clean Cu(111), reaction [C2H3O2]* + HfCpCl3 → Cl* + [C2H3O2]Hf(C5H5)Cl2* (HfCpCl3 = trichloro(cyclopentadienyl)hafnium) at a full inhibitor layer of acetic acid (bound by AcOH → C2H3O2* + ½ H2; 6.7 per nm²), 1.48 nm² surface unit cell, gas-phase pressure of 10 Pa; transition-state theory on rev-vdW-DF2//r2SCAN+rVV10 (remark: not checked against measurements; the product can fall back, so it assumes a further step that takes 1 s; with estimated vibrations); log10 of the net rate per site in s⁻¹ at 150 °C, ignoring competing reactions: -10.8; log10 of the net rate per site in s⁻¹ at 250 °C, ignoring competing reactions: -9.1; log10 of the net rate per site in s⁻¹ at 350 °C, ignoring competing reactions: -9.1